| Formula | Symmetry | System | Theory | Result |
|---|---|---|---|---|
| Ni$_{3}$N | No. 182 | - | HSE06 | electronic DOS in a window of about ±0.2 eV centered on the Fermi energy 0.287 states/eV per atom |
| CsCl-type RhIn | Pm-3m | +1.5% uniaxial strain along [111], other dimensions held | PBEsol | electronic DOS in a window of about ±0.2 eV centered on the Fermi energy 0.618 states/eV per atom; Fermi-surface average of v$_{F}$ 3.779 10⁵ m/s; elastic strain energy 2.959 meV/atom; uniaxial stress (tension positive) 4.010 GPa |